Computed values

Q: What does r2SCAN meta-GGA give for LiIr3 (Imm2)?
A: The colour CIELAB (L*) is 84, the colour CIELAB (a*) is 1, the colour CIELAB (b*) is -2 and the colour CIELAB (C*) is 2.

Q: What does r2SCAN meta-GGA give for AlMn3 (#225)?
A: The colour CIELAB (L*) is 66, the colour CIELAB (a*) is 5, the colour CIELAB (b*) is -8 and the colour CIELAB (C*) is 9.

Q: What does r2SCAN meta-GGA give for Ir2MgCa2 (#71)?
A: The colour CIELAB (L*) is 75, the colour CIELAB (a*) is 1, the colour CIELAB (b*) is 5 and the colour CIELAB (C*) is 5.

Task: estimate the r2SCAN meta-GGA result for Ga5Y4Ge2 (#10).
Answer: colour CIELAB (L*) 75, colour CIELAB (a*) 2, colour CIELAB (b*) -2 and colour CIELAB (C*) 3

Q: What does r2SCAN+rVV10 give for NbTi2S6 (#12)?
A: The colour CIELAB (L*) is 70, the colour CIELAB (a*) is -2, the colour CIELAB (b*) is 26 and the colour CIELAB (C*) is 26.

Q: What does r2SCAN meta-GGA give for CuZr3Sc3Te2 (#189)?
A: The colour CIELAB (L*) is 73, the colour CIELAB (a*) is 5, the colour CIELAB (b*) is 0.00 and the colour CIELAB (C*) is 5.

Q: What does r2SCAN meta-GGA give for Zn8Mg3Sr3 (#71)?
A: The colour CIELAB (L*) is 87, the colour CIELAB (a*) is 0.00, the colour CIELAB (b*) is 5 and the colour CIELAB (C*) is 5.

Task: estimate the r2SCAN+rVV10 result for BiY6Sb3Te2 (#12).
Answer: colour CIELAB (L*) 65, colour CIELAB (a*) -3, colour CIELAB (b*) -3 and colour CIELAB (C*) 4